Computed values

When LiCaYBr6 (P-31c) is calculated with r2SCAN+rVV10 with HSE06 band edges, the p-type doping limit above the VBM is 0.93 eV and the n-type Fermi-level limit below the conduction band edge is 0.86 eV.